Simulation summary

Task: estimate the r²SCAN result for Ca2MgSr (P4/mmm).
Answer: absorption cross section per unit volume of a small sphere in water from 400 to 700 nm 59 μm²/μm³ and absorption cross section per unit volume of a small sphere in water from 700 to 1350 nm 6.8 μm²/μm³

Q: What does r²SCAN give for Bi2CaO4 (Cm)?
A: The electron effective mass along the b axis is 2.3 m_0, the electron effective mass perpendicular to the bc plane is 3.3 m_0 and the electron m* (∥ c) is 18 m_0.